Computed values

Q: What does r2SCAN give for an O atom (bonded to 1 In and 2 Zn at 1.91 to 2.06 Å) in InGaZnO$_4$ (amorphous, low density, 4.75 g/cm³) (quenched, defect-free, sample ID 5) (remark: such values missed their lab check; a learned potential made the glass)?
A: The quadrupole coupling C_Q of ¹⁷O is 5.31 MHz and the field-gradient asymmetry η is 0.53.